harmonic transition-state theory on rev-vdW-DF2 predicts that the reaction Ru(EtCp)(dmpd)* + H* → Ru(EtCp)* + Hdmpd* on Ru(10-11) (Hdmpd: 2,4-dimethyl-1,3-pentadiene, dmpd: 2,4-dimethylpentadienyl) (remark: this method missed its lab check on barriers; the path may rise further; only an estimate, as no saddle converged) has a log10 of the forward rate constant in s⁻¹ (200 °C, per site at unit coverages) of 3.7, a log10 of the forward rate constant in s⁻¹ (300 °C, per site at unit coverages) of 5.3, a log10 of the forward rate constant in s⁻¹ (400 °C, per site at unit coverages) of 6.4 and a log10 of the backward rate constant in s⁻¹ (300 °C, per site at unit coverages) of -18.7.